Computed values

## lutetium aluminum sulfide (LuAlS<sub>3</sub>) (space group #164)
r²SCAN+rVV10 results
ρ: 4.35 g/cm³
formation energy ΔE<sub>cp</sub> relative to the most competing phases: 88 meV atom⁻¹
cohesive energy of the solid: 5.21 eV/atom

## half-Heusler TiRuSb
r2SCAN meta-GGA results
ρ: 7.82 g/cm³
formation energy ΔE<sub>cp</sub> relative to the most competing phases: 92 meV atom⁻¹
cohesive energy of the solid: 5.04 eV/atom
density of states at the Fermi level: 0.99 per eV per atom

## Re-Ir-Al compound Re<sub>3</sub>Ir<sub>11</sub>Al<sub>16</sub> (space group #65)
r2SCAN meta-GGA results
ρ: 12.67 g/cm³
formation energy ΔE<sub>cp</sub> relative to the most competing phases: 39 meV atom⁻¹
cohesive energy of the solid: 6.10 eV/atom
density of states at the Fermi level: 0.25 per eV per atom

## Zn<sub>2</sub>(NH<sub>2</sub>)F<sub>3</sub> (space group #63)
r2SCAN meta-GGA results
ρ: 3.35 g/cm³
formation energy ΔE<sub>cp</sub> relative to the most competing phases: 64 meV atom⁻¹
cohesive energy of the solid: 3.45 eV/atom

## Cs<sub>3</sub>In<sub>2</sub>B<sub>4</sub>N<sub>4</sub> (space group #156)
r²SCAN+rVV10 results
ρ: 3.23 g/cm³
formation energy ΔE<sub>cp</sub> relative to the most competing phases: 50 meV atom⁻¹
cohesive energy of the solid: 4.90 eV/atom
density of states at the Fermi level: 0.26 per eV per atom

## CaH<sub>4</sub>P<sub>2</sub>O<sub>8</sub> (space group #2)
r2SCAN meta-GGA results
ρ: 2.59 g/cm³
formation energy ΔE<sub>cp</sub> relative to the most competing phases: -1 meV atom⁻¹
cohesive energy of the solid: 4.81 eV/atom
expt.: density = 2.58 g/cm³ (triclinic)

## SrCdB<sub>2</sub>O<sub>5</sub> (space group #14)
r2SCAN meta-GGA results
ρ: 4.47 g/cm³
formation energy ΔE<sub>cp</sub> relative to the most competing phases: 13 meV atom⁻¹
cohesive energy of the solid: 5.80 eV/atom

## Cs-Ba-Au compound Cs<sub>2</sub>BaAu<sub>4</sub> (space group #71)
r2SCAN meta-GGA results
ρ: 8.16 g/cm³
cohesive energy of the solid: 2.94 eV/atom
density of states at the Fermi level: 0.408 per eV per atom

## W3MoC4 (space group P63/mmc)
r2SCAN meta-GGA results
ρ: 13.94 g/cm³
formation energy ΔE<sub>cp</sub> relative to the most competing phases: 147 meV atom⁻¹
cohesive energy of the solid: 7.52 eV/atom
density of states at the Fermi level: 0.42 per eV per atom

## SbTe<sub>2</sub>F<sub>6</sub> (space group #2)
r²SCAN+rVV10 results
ρ: 4.90 g/cm³
formation energy ΔE<sub>cp</sub> relative to the most competing phases: 54 meV atom⁻¹
cohesive energy of the solid: 3.47 eV/atom

## cesium titanium nitride (CsTi<sub>9</sub>N<sub>12</sub>) (space group #12)
r2SCAN meta-GGA results
ρ: 4.17 g/cm³
cohesive energy of the solid: 6.16 eV/atom
density of states at the Fermi level: 0.271 per eV per atom

## Cd3(SH)S2Cl (space group C2/c)
r2SCAN meta-GGA results
ρ: 3.99 g/cm³
formation energy ΔE<sub>cp</sub> relative to the most competing phases: 31 meV atom⁻¹
cohesive energy of the solid: 2.72 eV/atom

## hafnium nitride (HfN) (space group #194), nonmagnetic calculation
r2SCAN meta-GGA results
ρ: 13.75 g/cm³
cohesive energy of the solid: 7.49 eV/atom
density of states at the Fermi level: 0.099 per eV per atom
expt.: HfN (NaCl type, Fm-3m): cohesive energy = 7.99 eV per atom; HfN (cubic, Fm-3m): density = 13.7 g/cm³ (approximate)

## hafnium zinc aluminum germanide (HfZnAlGe) (space group #47)
r2SCAN meta-GGA results
ρ: 8.60 g/cm³
cohesive energy of the solid: 4.11 eV/atom
density of states at the Fermi level: 0.359 per eV per atom

## rock salt ZrC (space group #225)
r2SCAN meta-GGA results
ρ: 6.55 g/cm³
formation energy ΔE<sub>cp</sub> relative to the most competing phases: -64 meV atom⁻¹
cohesive energy of the solid: 7.65 eV/atom
density of states at the Fermi level: 0.13 per eV per atom
expt.: density = 6.56 g/cm³ (cubic, theoretical density), cohesive energy = 360 kcal/mol

## NaAc<sub>3</sub>GeTe<sub>3</sub> (space group #214)
r²SCAN+rVV10 results
ρ: 6.63 g/cm³
formation energy ΔE<sub>cp</sub> relative to the most competing phases: -6 meV atom⁻¹
cohesive energy of the solid: 4.58 eV/atom

## Y<sub>4</sub>Si<sub>2</sub>O<sub>7</sub>S<sub>3</sub> (space group #141)
r2SCAN meta-GGA results
ρ: 4.43 g/cm³
formation energy ΔE<sub>cp</sub> relative to the most competing phases: -3 meV atom⁻¹
cohesive energy of the solid: 6.58 eV/atom
expt.: Y4Si2O7S3 (phase not stated): density = 4.451 g/cm³ (100 K, X-ray density)

## barium palladium boride (Ba<sub>8</sub>Pd<sub>15</sub>B) (space group #160)
r2SCAN meta-GGA results
ρ: 8.47 g/cm³
formation energy ΔE<sub>cp</sub> relative to the most competing phases: 75 meV atom⁻¹
cohesive energy of the solid: 4.06 eV/atom
density of states at the Fermi level: 0.46 per eV per atom

## strontium copper iron oxide (Sr<sub>4</sub>CuFe<sub>3</sub>O<sub>12</sub>) (space group #229)
r2SCAN meta-GGA results
ρ: 5.75 g/cm³
formation energy ΔE<sub>cp</sub> relative to the most competing phases: 12 meV atom⁻¹
cohesive energy of the solid: 5.07 eV/atom
density of states at the Fermi level: 0.20 per eV per atom

## K<sub>2</sub>Dy<sub>2</sub>Cu<sub>4</sub>Sc<sub>2</sub>S<sub>9</sub> (space group #12)
r2SCAN meta-GGA results
ρ: 4.50 g/cm³
formation energy ΔE<sub>cp</sub> relative to the most competing phases: -8 meV atom⁻¹

## tantalum telluride (Ta<sub>2</sub>Te<sub>3</sub>) (space group #194)
r²SCAN+rVV10 results
ρ: 10.02 g/cm³
cohesive energy of the solid: 5.15 eV/atom
density of states at the Fermi level: 0.367 per eV per atom

## hexagonal BaCoO<sub>3</sub>
r²SCAN+U results
ρ: 6.13 g/cm³
formation energy ΔE<sub>cp</sub> relative to the most competing phases: -28 meV atom⁻¹
expt.: density = 6.1 g/cm³ (BaNiO3 type)

## YTiSi (space group I4/mmm)
r2SCAN meta-GGA results
ρ: 4.40 g/cm³
formation energy ΔE<sub>cp</sub> relative to the most competing phases: 10 meV atom⁻¹
cohesive energy of the solid: 5.22 eV/atom
density of states at the Fermi level: 0.46 per eV per atom

## Han purple (BaCuSi<sub>2</sub>O<sub>6</sub>) (space group #139)
r2SCAN meta-GGA results
ρ: 4.22 g/cm³
formation energy ΔE<sub>cp</sub> relative to the most competing phases: 7 meV atom⁻¹
cohesive energy of the solid: 5.92 eV/atom

## zinc platinum oxide (Zn<sub>2</sub>PtO<sub>4</sub>) (space group #8)
BEEF-vdW results
ρ: 7.85 g/cm³
formation energy ΔE<sub>cp</sub> relative to the most competing phases: 11 meV atom⁻¹

## Co<sub>4</sub>Sc<sub>3</sub>GaCr<sub>4</sub>O<sub>16</sub> (space group #3)
r2SCAN meta-GGA results
ρ: 4.96 g/cm³
formation energy ΔE<sub>cp</sub> relative to the most competing phases: 35 meV atom⁻¹
cohesive energy of the solid: 5.75 eV/atom

## Zn<sub>7</sub>PdSb<sub>16</sub>F<sub>64</sub> (space group #12)
rev-vdW-DF2 results
ρ: 4.71 g/cm³
formation energy ΔE<sub>cp</sub> relative to the most competing phases: 36 meV atom⁻¹

## copper tantalum sulfide (Cu<sub>2</sub>TaS<sub>4</sub>) (space group #121)
r²SCAN+D4 results
ρ: 4.77 g/cm³
formation energy ΔE<sub>cp</sub> relative to the most competing phases: 100 meV atom⁻¹
density of states at the Fermi level: 0.49 per eV per atom

## Hf-Au-Al compound HfAuAl (space group #216)
r2SCAN meta-GGA results
ρ: 10.95 g/cm³
formation energy ΔE<sub>cp</sub> relative to the most competing phases: 26 meV atom⁻¹
cohesive energy of the solid: 5.06 eV/atom

## Mn-Ni-Al compound Mn<sub>2</sub>Ni<sub>3</sub>Al<sub>5</sub> (space group #12)
r2SCAN meta-GGA results
ρ: 5.60 g/cm³
formation energy ΔE<sub>cp</sub> relative to the most competing phases: 80 meV atom⁻¹
cohesive energy of the solid: 4.29 eV/atom
density of states at the Fermi level: 0.43 per eV per atom

## YScCu2 (space group Fm-3m)
r2SCAN meta-GGA results
ρ: 5.73 g/cm³
formation energy ΔE<sub>cp</sub> relative to the most competing phases: 34 meV atom⁻¹
cohesive energy of the solid: 4.21 eV/atom
density of states at the Fermi level: 0.57 per eV per atom

## osmium selenide (Os<sub>3</sub>Se<sub>8</sub>) (space group #148)
r2SCAN meta-GGA results
ρ: 9.13 g/cm³
formation energy ΔE<sub>cp</sub> relative to the most competing phases: 44 meV atom⁻¹
cohesive energy of the solid: 4.23 eV/atom
density of states at the Fermi level: 0.51 per eV per atom